Computed values

gaseous BH(NHMe)2, name: bis(methylamino)borane by binary-encounter-Bethe (BEB) theory on Hartree-Fock orbitals with an ωB97M-V threshold (remark: not checked against measurements) => total electron-impact ionization cross section at 10 eV 0.244 Å², total electron-impact ionization cross section at 12 eV 0.629 Å², total electron-impact ionization cross section at 15 eV 1.57 Å², total electron-impact ionization cross section at 20 eV 4.08 Å², total electron-impact ionization cross section at 30 eV 8.09 Å², total electron-impact ionization cross section at 50 eV 11.6 Å²
gaseous PdH, name: palladium monohydride by binary-encounter-Bethe (BEB) theory on Hartree-Fock orbitals with an ωB97M-V threshold (remark: not checked against measurements; Hartree-Fock's electronic state may differ from DFT's) => total electron-impact ionization cross section at 10 eV 0.166 Å², total electron-impact ionization cross section at 12 eV 0.468 Å², total electron-impact ionization cross section at 15 eV 1.46 Å², total electron-impact ionization cross section at 20 eV 2.92 Å², total electron-impact ionization cross section at 30 eV 4.67 Å², total electron-impact ionization cross section at 50 eV 5.96 Å²
gaseous GaMe3(OMe2), name: (dimethyl ether)trimethylgallium by binary-encounter-Bethe (BEB) theory on Hartree-Fock orbitals with an ωB97M-V threshold (remark: not checked against measurements) => total electron-impact ionization cross section at 10 eV 0.365 Å², total electron-impact ionization cross section at 12 eV 1.04 Å², total electron-impact ionization cross section at 15 eV 2.53 Å², total electron-impact ionization cross section at 20 eV 6.71 Å², total electron-impact ionization cross section at 30 eV 12.9 Å², total electron-impact ionization cross section at 50 eV 18.2 Å²
gaseous SnH3(SMe), name: trihydrido(methanethiolato)tin by binary-encounter-Bethe (BEB) theory on Hartree-Fock orbitals with an ωB97M-V threshold (remark: not checked against measurements) => total electron-impact ionization cross section at 10 eV 0.257 Å², total electron-impact ionization cross section at 12 eV 0.882 Å², total electron-impact ionization cross section at 15 eV 2.57 Å², total electron-impact ionization cross section at 20 eV 5.49 Å², total electron-impact ionization cross section at 30 eV 9.25 Å², total electron-impact ionization cross section at 50 eV 11.7 Å²
gaseous GaH2(OiPr), name: dihydrido(isopropoxo)gallium by binary-encounter-Bethe (BEB) theory on Hartree-Fock orbitals with an ωB97M-V threshold (remark: not checked against measurements) => total electron-impact ionization cross section at 10 eV 0.0116 Å², total electron-impact ionization cross section at 12 eV 0.253 Å², total electron-impact ionization cross section at 15 eV 1.31 Å², total electron-impact ionization cross section at 20 eV 4.12 Å², total electron-impact ionization cross section at 30 eV 8.34 Å², total electron-impact ionization cross section at 50 eV 12.0 Å²
gaseous Pd(hfac), name: (hexafluoroacetylacetonato)palladium by binary-encounter-Bethe (BEB) theory on Hartree-Fock orbitals with an ωB97M-V threshold (remark: not checked against measurements; its ionization threshold is unsure; Hartree-Fock's electronic state may differ from DFT's) => total electron-impact ionization cross section at 10 eV 0.0397 Å², total electron-impact ionization cross section at 12 eV 0.308 Å², total electron-impact ionization cross section at 15 eV 1.20 Å², total electron-impact ionization cross section at 20 eV 3.59 Å², total electron-impact ionization cross section at 30 eV 9.42 Å², total electron-impact ionization cross section at 50 eV 16.1 Å²
gaseous TeHCl, name: chlorohydridotellurium by binary-encounter-Bethe (BEB) theory on Hartree-Fock orbitals with an ωB97M-V threshold (remark: not checked against measurements) => total electron-impact ionization cross section at 10 eV 0.280 Å², total electron-impact ionization cross section at 12 eV 0.824 Å², total electron-impact ionization cross section at 15 eV 2.12 Å², total electron-impact ionization cross section at 20 eV 4.36 Å², total electron-impact ionization cross section at 30 eV 6.94 Å², total electron-impact ionization cross section at 50 eV 8.57 Å²
gaseous 1,3,5-C6H3F3, name: 1,3,5-trifluorobenzene by binary-encounter-Bethe (BEB) theory on Hartree-Fock orbitals with an ωB97M-V threshold (remark: not checked against measurements) => total electron-impact ionization cross section at 10 eV 0.0575 Å², total electron-impact ionization cross section at 12 eV 0.589 Å², total electron-impact ionization cross section at 15 eV 1.36 Å², total electron-impact ionization cross section at 20 eV 3.04 Å², total electron-impact ionization cross section at 30 eV 6.88 Å², total electron-impact ionization cross section at 50 eV 11.0 Å²
gaseous CBr, name: bromomethylidyne radical by binary-encounter-Bethe (BEB) theory on Hartree-Fock orbitals with an ωB97M-V threshold (remark: not checked against measurements) => total electron-impact ionization cross section at 10 eV 0.0975 Å², total electron-impact ionization cross section at 12 eV 0.280 Å², total electron-impact ionization cross section at 15 eV 1.04 Å², total electron-impact ionization cross section at 20 eV 2.45 Å², total electron-impact ionization cross section at 30 eV 4.23 Å², total electron-impact ionization cross section at 50 eV 5.55 Å²
gaseous Se(CF3)Cl, name: chloro(trifluoromethyl)selenium by binary-encounter-Bethe (BEB) theory on Hartree-Fock orbitals with an ωB97M-V threshold (remark: not checked against measurements) => total electron-impact ionization cross section at 10 eV 0.0241 Å², total electron-impact ionization cross section at 12 eV 0.377 Å², total electron-impact ionization cross section at 15 eV 1.11 Å², total electron-impact ionization cross section at 20 eV 2.89 Å², total electron-impact ionization cross section at 30 eV 6.04 Å², total electron-impact ionization cross section at 50 eV 9.16 Å²
gaseous MoO2Br, name: bromodioxomolybdenum by binary-encounter-Bethe (BEB) theory on Hartree-Fock orbitals with an ωB97M-V threshold (remark: not checked against measurements; Hartree-Fock's electronic state may differ from DFT's) => total electron-impact ionization cross section at 10 eV 0.0254 Å², total electron-impact ionization cross section at 12 eV 0.167 Å², total electron-impact ionization cross section at 15 eV 1.18 Å², total electron-impact ionization cross section at 20 eV 3.34 Å², total electron-impact ionization cross section at 30 eV 6.45 Å², total electron-impact ionization cross section at 50 eV 9.07 Å²
gaseous Zn(allyl)2, name: bis(allyl)zinc by binary-encounter-Bethe (BEB) theory on Hartree-Fock orbitals with an ωB97M-V threshold (remark: not checked against measurements) => total electron-impact ionization cross section at 10 eV 0.603 Å², total electron-impact ionization cross section at 12 eV 1.42 Å², total electron-impact ionization cross section at 15 eV 3.22 Å², total electron-impact ionization cross section at 20 eV 6.90 Å², total electron-impact ionization cross section at 30 eV 12.3 Å², total electron-impact ionization cross section at 50 eV 16.9 Å²
gaseous SnMeBr2, name: dibromo(methyl)tin by binary-encounter-Bethe (BEB) theory on Hartree-Fock orbitals with an ωB97M-V threshold (remark: not checked against measurements) => total electron-impact ionization cross section at 10 eV 0.213 Å², total electron-impact ionization cross section at 12 eV 0.855 Å², total electron-impact ionization cross section at 15 eV 3.23 Å², total electron-impact ionization cross section at 20 eV 6.98 Å², total electron-impact ionization cross section at 30 eV 11.5 Å², total electron-impact ionization cross section at 50 eV 14.5 Å²
gaseous HfCp2(OMe)2, name: bis(cyclopentadienyl)dimethoxohafnium by binary-encounter-Bethe (BEB) theory on Hartree-Fock orbitals with an ωB97M-V threshold (remark: not checked against measurements; Hartree-Fock's electronic state may differ from DFT's) => total electron-impact ionization cross section at 10 eV 0.726 Å², total electron-impact ionization cross section at 12 eV 2.23 Å², total electron-impact ionization cross section at 15 eV 5.05 Å², total electron-impact ionization cross section at 20 eV 11.7 Å², total electron-impact ionization cross section at 30 eV 22.1 Å², total electron-impact ionization cross section at 50 eV 31.2 Å²
gaseous B(OH), name: hydroxoboron by binary-encounter-Bethe (BEB) theory on Hartree-Fock orbitals with an ωB97M-V threshold (remark: not checked against measurements) => total electron-impact ionization cross section at 10 eV 0.00348 Å², total electron-impact ionization cross section at 12 eV 0.310 Å², total electron-impact ionization cross section at 15 eV 0.735 Å², total electron-impact ionization cross section at 20 eV 1.42 Å², total electron-impact ionization cross section at 30 eV 2.50 Å², total electron-impact ionization cross section at 50 eV 3.39 Å²
gaseous Si(NH2)(OMe), name: amido(methoxo)silicon by binary-encounter-Bethe (BEB) theory on Hartree-Fock orbitals with an ωB97M-V threshold (remark: not checked against measurements) => total electron-impact ionization cross section at 10 eV 0.240 Å², total electron-impact ionization cross section at 12 eV 0.750 Å², total electron-impact ionization cross section at 15 eV 1.79 Å², total electron-impact ionization cross section at 20 eV 3.72 Å², total electron-impact ionization cross section at 30 eV 6.77 Å², total electron-impact ionization cross section at 50 eV 9.32 Å²
gaseous RhBr2, name: rhodium dibromide by binary-encounter-Bethe (BEB) theory on Hartree-Fock orbitals with an ωB97M-V threshold (remark: not checked against measurements; Hartree-Fock's electronic state may differ from DFT's) => total electron-impact ionization cross section at 10 eV 0.0121 Å², total electron-impact ionization cross section at 12 eV 0.576 Å², total electron-impact ionization cross section at 15 eV 2.62 Å², total electron-impact ionization cross section at 20 eV 5.64 Å², total electron-impact ionization cross section at 30 eV 9.34 Å², total electron-impact ionization cross section at 50 eV 12.0 Å²
gaseous SnHMe, name: hydrido(methyl)tin by binary-encounter-Bethe (BEB) theory on Hartree-Fock orbitals with an ωB97M-V threshold (remark: not checked against measurements) => total electron-impact ionization cross section at 10 eV 0.531 Å², total electron-impact ionization cross section at 12 eV 1.34 Å², total electron-impact ionization cross section at 15 eV 2.50 Å², total electron-impact ionization cross section at 20 eV 4.55 Å², total electron-impact ionization cross section at 30 eV 6.90 Å², total electron-impact ionization cross section at 50 eV 8.20 Å²
gaseous YI3, name: yttrium triiodide by binary-encounter-Bethe (BEB) theory on Hartree-Fock orbitals with an ωB97M-V threshold (remark: not checked against measurements; Hartree-Fock's electronic state may differ from DFT's) => total electron-impact ionization cross section at 10 eV 0.0783 Å², total electron-impact ionization cross section at 12 eV 1.94 Å², total electron-impact ionization cross section at 15 eV 6.24 Å², total electron-impact ionization cross section at 20 eV 11.4 Å², total electron-impact ionization cross section at 30 eV 16.7 Å², total electron-impact ionization cross section at 50 eV 19.4 Å²
gaseous HfCp2Br2, name: dibromobis(cyclopentadienyl)hafnium by binary-encounter-Bethe (BEB) theory on Hartree-Fock orbitals with an ωB97M-V threshold (remark: not checked against measurements; Hartree-Fock's electronic state may differ from DFT's) => total electron-impact ionization cross section at 10 eV 0.502 Å², total electron-impact ionization cross section at 12 eV 2.38 Å², total electron-impact ionization cross section at 15 eV 6.46 Å², total electron-impact ionization cross section at 20 eV 13.5 Å², total electron-impact ionization cross section at 30 eV 23.4 Å², total electron-impact ionization cross section at 50 eV 31.1 Å²
gaseous PH(OH), name: hydrido(hydroxo)phosphorus by binary-encounter-Bethe (BEB) theory on Hartree-Fock orbitals with an ωB97M-V threshold (remark: not checked against measurements) => total electron-impact ionization cross section at 10 eV 0.199 Å², total electron-impact ionization cross section at 12 eV 0.531 Å², total electron-impact ionization cross section at 15 eV 1.18 Å², total electron-impact ionization cross section at 20 eV 2.32 Å², total electron-impact ionization cross section at 30 eV 4.03 Å², total electron-impact ionization cross section at 50 eV 5.36 Å²
gaseous RuBr3, name: ruthenium tribromide by binary-encounter-Bethe (BEB) theory on Hartree-Fock orbitals with an ωB97M-V threshold (remark: not checked against measurements; Hartree-Fock's electronic state may differ from DFT's) => total electron-impact ionization cross section at 10 eV 0.165 Å², total electron-impact ionization cross section at 12 eV 0.825 Å², total electron-impact ionization cross section at 15 eV 3.29 Å², total electron-impact ionization cross section at 20 eV 7.29 Å², total electron-impact ionization cross section at 30 eV 12.1 Å², total electron-impact ionization cross section at 50 eV 15.5 Å²
gaseous Zr(CH2Ph)Cl3, name: (benzyl)trichlorozirconium by binary-encounter-Bethe (BEB) theory on Hartree-Fock orbitals with an ωB97M-V threshold (remark: not checked against measurements; Hartree-Fock's electronic state may differ from DFT's) => total electron-impact ionization cross section at 10 eV 0.283 Å², total electron-impact ionization cross section at 12 eV 0.995 Å², total electron-impact ionization cross section at 15 eV 3.74 Å², total electron-impact ionization cross section at 20 eV 9.86 Å², total electron-impact ionization cross section at 30 eV 18.4 Å², total electron-impact ionization cross section at 50 eV 25.6 Å²
gaseous RhOI, name: iodooxorhodium by binary-encounter-Bethe (BEB) theory on Hartree-Fock orbitals with an ωB97M-V threshold (remark: not checked against measurements; its ionization threshold is unsure; Hartree-Fock's electronic state may differ from DFT's) => total electron-impact ionization cross section at 10 eV 0.231 Å², total electron-impact ionization cross section at 12 eV 1.23 Å², total electron-impact ionization cross section at 15 eV 2.86 Å², total electron-impact ionization cross section at 20 eV 5.37 Å², total electron-impact ionization cross section at 30 eV 8.52 Å², total electron-impact ionization cross section at 50 eV 10.8 Å²
gaseous MoHF, name: fluorohydridomolybdenum by binary-encounter-Bethe (BEB) theory on Hartree-Fock orbitals with an ωB97M-V threshold (remark: not checked against measurements; Hartree-Fock's electronic state may differ from DFT's) => total electron-impact ionization cross section at 10 eV 0.150 Å², total electron-impact ionization cross section at 12 eV 0.439 Å², total electron-impact ionization cross section at 15 eV 1.29 Å², total electron-impact ionization cross section at 20 eV 2.68 Å², total electron-impact ionization cross section at 30 eV 4.54 Å², total electron-impact ionization cross section at 50 eV 5.95 Å²
gaseous NMe2, name: dimethylaminyl radical by binary-encounter-Bethe (BEB) theory on Hartree-Fock orbitals with an ωB97M-V threshold (remark: not checked against measurements; its ionization threshold is unsure) => total electron-impact ionization cross section at 10 eV 0.0345 Å², total electron-impact ionization cross section at 12 eV 0.196 Å², total electron-impact ionization cross section at 15 eV 0.669 Å², total electron-impact ionization cross section at 20 eV 2.14 Å², total electron-impact ionization cross section at 30 eV 4.61 Å², total electron-impact ionization cross section at 50 eV 6.84 Å²
gaseous CuI2, name: copper diiodide by binary-encounter-Bethe (BEB) theory on Hartree-Fock orbitals with an ωB97M-V threshold (remark: not checked against measurements; its ionization threshold is unsure; Hartree-Fock's electronic state may differ from DFT's) => total electron-impact ionization cross section at 10 eV 0.648 Å², total electron-impact ionization cross section at 12 eV 1.97 Å², total electron-impact ionization cross section at 15 eV 3.98 Å², total electron-impact ionization cross section at 20 eV 6.76 Å², total electron-impact ionization cross section at 30 eV 9.98 Å², total electron-impact ionization cross section at 50 eV 12.2 Å²
gaseous ZnH(SiH3), name: hydrido(silyl)zinc by binary-encounter-Bethe (BEB) theory on Hartree-Fock orbitals with an ωB97M-V threshold (remark: not checked against measurements) => total electron-impact ionization cross section at 10 eV 0.0750 Å², total electron-impact ionization cross section at 12 eV 0.502 Å², total electron-impact ionization cross section at 15 eV 1.75 Å², total electron-impact ionization cross section at 20 eV 3.72 Å², total electron-impact ionization cross section at 30 eV 6.21 Å², total electron-impact ionization cross section at 50 eV 7.80 Å²
gaseous NbFCl, name: chlorofluoroniobium by binary-encounter-Bethe (BEB) theory on Hartree-Fock orbitals with an ωB97M-V threshold (remark: not checked against measurements; Hartree-Fock's electronic state may differ from DFT's) => total electron-impact ionization cross section at 10 eV 0.229 Å², total electron-impact ionization cross section at 12 eV 0.580 Å², total electron-impact ionization cross section at 15 eV 1.62 Å², total electron-impact ionization cross section at 20 eV 3.53 Å², total electron-impact ionization cross section at 30 eV 6.08 Å², total electron-impact ionization cross section at 50 eV 8.07 Å²
gaseous RuH(PF3)4, name: hydridotetrakis(trifluorophosphine)ruthenium by binary-encounter-Bethe (BEB) theory on Hartree-Fock orbitals with an ωB97M-V threshold (remark: not checked against measurements; Hartree-Fock's electronic state may differ from DFT's) => total electron-impact ionization cross section at 10 eV 0.166 Å², total electron-impact ionization cross section at 12 eV 0.337 Å², total electron-impact ionization cross section at 15 eV 1.22 Å², total electron-impact ionization cross section at 20 eV 3.36 Å², total electron-impact ionization cross section at 30 eV 10.2 Å², total electron-impact ionization cross section at 50 eV 18.4 Å²
gaseous AlH2(tBu), name: (tert-butyl)dihydridoaluminium by binary-encounter-Bethe (BEB) theory on Hartree-Fock orbitals with an ωB97M-V threshold (remark: not checked against measurements) => total electron-impact ionization cross section at 10 eV 0.185 Å², total electron-impact ionization cross section at 12 eV 0.633 Å², total electron-impact ionization cross section at 15 eV 2.06 Å², total electron-impact ionization cross section at 20 eV 5.57 Å², total electron-impact ionization cross section at 30 eV 10.5 Å², total electron-impact ionization cross section at 50 eV 14.2 Å²
gaseous FeH2(CO)4, name: tetracarbonyldihydridoiron by binary-encounter-Bethe (BEB) theory on Hartree-Fock orbitals with an ωB97M-V threshold (remark: not checked against measurements; Hartree-Fock's electronic state may differ from DFT's) => total electron-impact ionization cross section at 10 eV 0.106 Å², total electron-impact ionization cross section at 12 eV 0.433 Å², total electron-impact ionization cross section at 15 eV 1.16 Å², total electron-impact ionization cross section at 20 eV 2.83 Å², total electron-impact ionization cross section at 30 eV 7.09 Å², total electron-impact ionization cross section at 50 eV 11.5 Å²